Calculated properties

r²SCAN+rVV10 run on fluorinated alpha-Al2O3(0001), 10.2 F/nm², top Al atom (originally bonded to 3 F and 3 O) carrying 1 C2H5 (the surface has 1 F fewer), after surface restructuring, in a cell of 1.37 nm² (remark: a state may be metastable; the surface has many rebuilt forms, and lower ones may exist) finished: outward displacement of the Al atom = 0.13 Å